{"formula": "tetragonal Au2In3Sn", "sg": "No. 115", "xc": "DFT (r2SCAN)", "phonon-induced electrical resistivity parallel to the basal plane at 300 K [μΩ-cm]": 12.52, "ρ_c (phonon-limited, 300 K) [μΩ-cm]": 13.71, "electron-phonon coupling strength λ": 0.438, "electron MFP at 300 K [nm]": 11.76}
{"formula": "tetragonal ScRuZn2", "sg": "No. 139", "case": "in the unit cell of YRuZn2", "xc": "DFT (PBEsol)", "phonon-induced electrical resistivity parallel to the basal plane at 300 K [μΩ-cm]": 16.99, "ρ_c (phonon-limited, 300 K) [μΩ-cm]": 31.54, "electron-phonon coupling strength λ": 0.374, "electron MFP at 300 K [nm]": 6.629}